sixth transition state in the aqueous cleavage of the Ge-O bond of GeF3-OGe(OH)3 (a cluster model of GeO2) by H2O2 (keeping its O-O bond), 3 further explicit waters, etchant at 1 mol/L, associative path; at this point: Ge-O breaks | B3LYP-D4/C-PCM | Ge–O distance to the leaving group: 3.285 Å | absolute value of the imaginary frequency: 37 1/cm
the first transition state in the aqueous cleavage of the Ge-O bond of Ge(OH)3-OGe(OH)3 (a cluster model of GeO2) by OH⁻, 3 further explicit waters, etchant at 1 mol/L, associative path; at this point: Ge-O forms and H transfer | B3LYP-D4/C-PCM | Ge–O distance to the leaving group: 1.807 Å | absolute value of the imaginary frequency: 670 1/cm | incipient Ge–O bond length: 2.078 Å | angle between the incoming and leaving groups at the reaction center: 88 degrees
third transition state in the aqueous cleavage of the Ge-O bond of Ge(OH)2F-OSiH3 (a cluster model of SiGe's oxide) by HF2⁻, 3 further explicit waters, etchant at 1 mol/L, associative path; at this point: H transfer | B3LYP-D4/C-PCM | Ge–O distance to the leaving group: 1.974 Å | absolute value of the imaginary frequency: 537 1/cm
the first intermediate in the aqueous cleavage of the Ge-O bond of GeCl3-OGeH3 (a cluster model of GeO2) by HCl, 3 further explicit waters, etchant at 1 mol/L, its parts already together, associative path; at this point: adduct | B3LYP-D4/C-PCM | Ge–O distance to the leaving group: 1.795 Å
the second transition state in the aqueous cleavage of the Ge-O bond of Ge(OH)3-OGe(OH)3 (a cluster model of GeO2) by Cl⁻, 3 further explicit waters, etchant at 1 mol/L, associative path; at this point: Ge-O breaks | B3LYP-D4/C-PCM | Ge–O distance to the leaving group: 2.649 Å | absolute value of the imaginary frequency: 75 1/cm
first transition state in the aqueous cleavage of the Ge-O bond of Ge(OH)3-OSiH3 (a cluster model of SiGe's oxide) by HBr, 3 further explicit waters, etchant at 1 mol/L, its parts already together, associative path; at this point: Ge-Br forms and 2 H transfers | B3LYP-D4/C-PCM | Ge–O distance to the leaving group: 1.934 Å | absolute value of the imaginary frequency: 508 1/cm | incipient Ge–Br bond length: 2.601 Å | angle between the incoming and leaving groups at the reaction center: 175 degrees
gaseous Ge(OEt)4 | PBE0-D3(BJ) | Ge-O bond length (central atom to ligand): 1.752 Å | IAO net atomic charge on the central germanium atom: 1.63 e | QTAIM atomic charge q(Ge) at the central atom: 2.48 e
the third transition state in the aqueous cleavage of the Ge-O bond of Ge(OH)3-OGe(OH)3 (a cluster model of GeO2) by HF2⁻, 3 further explicit waters, etchant at 1 mol/L, associative path; at this point: Ge-O breaks | B3LYP-D4/C-PCM | Ge–O distance to the leaving group: 2.912 Å | absolute value of the imaginary frequency: 52 1/cm
gaseous Ge(O)H2, name: dihydridooxogermanium | ωB97X-D3(BJ) | distance between Ge and O: 1.630 Å | center–ligand internuclear distance R(Ge–H): 1.536 Å | bond angle ∠(H–Ge–H): 113 degrees | H–Ge–O angle: 123 degrees
the first transition state in the aqueous cleavage of the Ge-O bond of GeCl(OH)2-OGeH3 (a cluster model of GeO2) by HF with H3O⁺, 3 further explicit waters, etchant at 1 mol/L, its parts already together, associative path; at this point: Ge-F forms and H transfer | B3LYP-D4/C-PCM | Ge–O distance to the leaving group: 1.764 Å | absolute value of the imaginary frequency: 160 1/cm | incipient Ge–F bond length: 2.400 Å | angle between the incoming and leaving groups at the reaction center: 84 degrees
second intermediate in Ge–O bond cleavage of GeF3-OGe(OH)3 (GeO2 cluster model) by HF in water, 3 further explicit waters, etchant at 1 mol/L, associative path; at this point: adduct | B3LYP-D4/C-PCM | Ge–O distance to the leaving group: 1.835 Å
first transition state in the aqueous cleavage of the Ge-O bond of Ge(OH)F2-OGe(OH)3 (a cluster model of GeO2) by H2O2 (keeping its O-O bond), 3 further explicit waters, etchant at 1 mol/L, associative path; at this point: Ge-O forms | B3LYP-D4/C-PCM | Ge–O distance to the leaving group: 1.737 Å | absolute value of the imaginary frequency: 109 1/cm | incipient Ge–O bond length: 2.862 Å | angle between the incoming and leaving groups at the reaction center: 81 degrees
second intermediate in the aqueous cleavage of the Ge-O bond of Ge(OH)3-OSi(OH)3 (a cluster model of SiGe's oxide) by H3PO4, 3 further explicit waters, etchant at 1 mol/L, associative path; at this point: adduct | B3LYP-D4/C-PCM | Ge–O distance to the leaving group: 2.144 Å
third intermediate in the aqueous cleavage of the Ge-O bond of Ge(OH)F2-OGe(OH)3 (a cluster model of GeO2) by HF with H3O⁺, 3 further explicit waters, etchant at 1 mol/L, its parts already together, associative path; at this point: adduct | B3LYP-D4/C-PCM | Ge–O distance to the leaving group: 1.948 Å
intermediate in the aqueous cleavage of the Ge-O bond of GeH2(GeH3)-OH (a cluster model of germanium) by HF, 3 further explicit waters, etchant at 1 mol/L, associative path; at this point: adduct | B3LYP-D4/C-PCM | Ge–O distance to the leaving group: 2.428 Å | length of the new Ge-F bond: 1.902 Å | angle subtended at the central atom by the added group and the leaving group: 174 degrees
third transition state in the aqueous cleavage of the Ge-O bond of Ge(OH)3-OSiH3 (a cluster model of SiGe's oxide) by H3PO4, 3 further explicit waters, etchant at 1 mol/L, associative path; at this point: Ge-O breaks | B3LYP-D4/C-PCM | Ge–O distance to the leaving group: 2.576 Å | absolute value of the imaginary frequency: 62 1/cm